InTlBi2 [P3m1, No. 156]
functional: DFT (PBE)
density of states within about 0.2 eV of the Fermi level: 0.107 states/eV per atom

VTaGe4 [Pmc21, No. 26], +2% uniaxial strain parallel to [001]
functional: r2SCAN meta-GGA
computed band gap: 0.00 eV